DFT results

Cs₈Te(110) surface [I4/m] by r²SCAN → work function 1.86 eV
Cr₃Tc₂C₄(20-29) surface [P6₃/mmc], treated as non-magnetic by r²SCAN → work function 4.50 eV
Sc₂ZnAl(110) surface [Fm-3m] by r²SCAN+rVV10 → work function 4.04 eV
SbTe₄(101) surface [P2₁/m] by r²SCAN+rVV10 → work function 4.39 eV
Rb₃Te(010) surface [Pnma] by r²SCAN → work function 2.08 eV
BiGaO2 [R-3m], (01-12) surface by r²SCAN → work function 3.75 eV
BiReO₄(110) surface [Cmcm] by r²SCAN → work function 3.68 eV
Zr₂N(111) surface [P4₂/mnm] by r²SCAN → work function 3.87 eV
YVB₄(11-22) surface [P6/mmm] by r²SCAN → work function 3.14 eV
FeCoBe₂(100) surface [I4/mmm] by r²SCAN → work function 4.55 eV
CoNi₂Pt(101) surface [P4/mmm] by r²SCAN → work function 4.68 eV
L12 CoNi3 [Pm-3m], (110) surface by r²SCAN → work function 4.55 eV